Calculated properties

At the r²SCAN level, Mn migration by the interstitial mechanism in cubic BAs in F-43m (path: the lowest for long-range travel, charge +1) (remark: not checked against measurements) shows a barrier height for migration of 1.56 eV, a ΔVm (> 0 if the migration barrier rises under compression) of 5.8 Å^3, a rate of change of the diffusion barrier with equibiaxial tensile strain in the (001) plane, lowest value over orientations of -83 meV/%, a strain derivative of the migration barrier for biaxial strain in the (001) plane (tensile positive), maximum over orientations of -74 meV/%, a lower limit over orientations of the slope of hopping barrier versus tensile strain, uniaxial loading along [110] of -121 meV/% and a max. dE_m/dε over orientations (uniaxial stress ∥ [110], tensile ε > 0) of 39 meV/%.